Calculated properties

| crystal | system | theory | remark | result |
|---|---|---|---|---|
| amorphous InGaZnO$_{4}$ | O atom (bonded to 2 In, 1 Ga and 1 Zn; 2.94 Å from the defect) at interstitial H (charge -1; as a hydroxyl; nearest metals Zn at 2.4 Å, Zn at 2.6 Å, In at 2.8 Å, In at 2.8 Å and In at 2.9 Å) | r2SCAN | such values missed their lab check; a learned potential made the glass; it may ionize in a larger cell; metals trap two of the electrons, and in HSE06 such forms are almost never as stable as charge +1 | quadrupole coupling C_Q of ¹⁷O 1.73 MHz; field-gradient asymmetry η 0.49 |
| amorphous indium gallium zinc oxide with an atomic ratio of In:Ga:Zn = 4:2:3 | O atom (bonded to 1 In, 1 Ga and 1 Zn at 1.89 to 2.08 Å), defect-free quenched configuration #1 | LAK on r2SCAN geometries | such values missed their lab check; a learned potential made the glass | quadrupole coupling C_Q of ¹⁷O -1.99 MHz |